Computed values

Ge₃La₄S₁₂ in No. 161 by r2SCAN -> average on-site IFC (La) 105 N/m, average on-site IFC (Ge) 261 N/m, average on-site IFC (S) 123 N/m
Cr₄CuMnS₈ in No. 216 by r2SCAN -> average on-site IFC (Cu) 77 N/m, average on-site IFC (Mn) 136 N/m, average on-site IFC (Cr) 171 N/m, average on-site IFC (S) 145 N/m
Fe₆Ge₄Sc in No. 166 by r2SCAN -> average on-site IFC (Sc) 131 N/m, average on-site IFC (Fe) 141 N/m, average on-site IFC (Ge) 150 N/m
AsInOSr in No. 186 by r2SCAN -> average on-site IFC (Sr) 83 N/m, average on-site IFC (In) 179 N/m, average on-site IFC (As) 132 N/m, average on-site IFC (O) 121 N/m